DFT results

compound	symmetry	system	method	remark	result	experiment
LiNbO3-type manganese metastannate	-	-	PBE	doubtful	mean density of states in a window of roughly ±0.2 eV centred on EF 0.073 states/eV per atom	-
hexagonal WSSe	P-6m2, hexagonal	-	r²SCAN+D3(BJ)	-	density 8.505 g/cm3; average nearest-neighbor distance ⟨dNN⟩ 2.467 Å; lattice constant a 3.229 Å; c-axis lattice parameter 12.75 Å; mean W-site bond distance (CN = 6) 2.467 Å	-
B27 titanium monosilicide	-	-	r2SCAN	-	longest center-to-vertex distance in the Si coordination polyhedron 2.756 Å	-
cubic strontium titanium oxide	-	-	GW (G₀W₀@PBE)	-	theoretical electronic band gap 3.36 eV	band gap = 3.2 eV (cubic perovskite)
In6TeSSe4	-	two-dimensional crystal	r2SCAN	-	lattice constant a 4.065 Å; cell parameter along the b axis 21.04 Å; average nearest-neighbor distance ⟨dNN⟩ 2.639 Å; thickness d from the bottommost to the topmost atom 5.612 Å; shortest bond length from S to its first coordination sphere 2.534 Å; longest center-to-vertex distance in the S coordination polyhedron 2.554 Å	-
tetragonal nickel trialuminide (NiAl3)	I4/mmm, tetragonal	-	PBE+SOC	-	theoretical electronic band gap 0.00 eV	NiAl3 (Pnma): band gap = 0 eV (metallic, no gap)
tetragonal Pb2ZrSnO6	P4/mmm, tetragonal	-	SevenNet-0 (machine-learned potential)	-	formation energy from the elements -1.91 eV atom⁻¹	-
monoclinic Na2Mn2TeO6	C2/m, monoclinic	-	PBE+U	-	total magnetic moment per atom 0.00 μB per atom	-
orthorhombic ordered Sn0.5Ge0.5O2	Cmmm, orthorhombic	at 5 GPa	rigid-ion Morse (force field)	-	volume per atom 10.4 A^3/atom	-
orthorhombic TaW	Cmmm, orthorhombic	+1.5% uniaxial strain along [100]	PBEsol	without LO-TO splitting	highest optical phonon frequency at Γ 197 1/cm	-
trigonal AgCuSn2	P3m1, trigonal	-	PBEsol	without LO-TO splitting	highest optical phonon frequency at Γ 188 1/cm	-
GeSn2N4	P21/m	+2% uniaxial strain along [001]	PBEsol	-	me* 0.12 m0	-
monoclinic ordered In0.25Ga0.75P	Cm, monoclinic	-	HSE06@PBE	-	theoretical direct gap Eg,dir 1.853 eV	-
tetragonal MnFeCo6	P4/mmm, tetragonal	-	PBE	-	formation energy from the elements 0.05 eV atom⁻¹	-
orthorhombic Fe4Co5Pt	Cmmm, orthorhombic	-0.5% uniaxial strain along [001]	PET-OMat-S (machine-learned potential)	-	strain energy per atom 0.105 meV atom⁻¹; uniaxial normal stress (compression negative) -0.584 GPa	-
Pt2PdNiSi4	Pm	-	PET-OMat-S (machine-learned potential)	-	frequency of the lowest Γ-point optical mode (negative values denote imaginary frequencies) 52.38 1/cm	-
rhombohedral LuIn2GaO6	R3, rhombohedral	-	PBE	-	density 7.525 g/cm3; average nearest-neighbor distance ⟨dNN⟩ 2.079 Å; lattice constant a 5.464 Å	-
2H-SnS2	P-3m1	+5.4% shear strain between [1-100] and [0001]	LDA	-	theoretical direct gap Eg,dir 1.581 eV	unstrained SnS2 (CdI2 type (C6), P-3m1): smallest direct gap = 2.88 eV (direct transition, optical absorption)
nickel monoxide (NiO)	-	two-dimensional crystal	PBE	-	workfunction 4.91 eV	-
monoclinic MnTeO3F	P21/c, monoclinic	-	PBE+U	-	formation energy from the elements -1.96 eV atom⁻¹	-
tetragonal CaPbTi2O6	P4mm, tetragonal	-	r2SCAN	-	mh* (harmonic average over directions) 0.543 m0	-
trigonal Ge2Ga2Se5	P-3m1, trigonal	-	rev-vdW-DF2	-	volume per atom 22.2 A^3/atom	-
CrAl3	Pm-3m	on the lattice of CrIr3	PBEsol	without LO-TO splitting	highest optical phonon frequency at Γ 409 1/cm	-
triclinic ordered Si0.5Ge1.5N2O	P1, triclinic	+0.8% uniaxial strain along [010]	PBE	-	theoretical electronic band gap 3.05 eV	-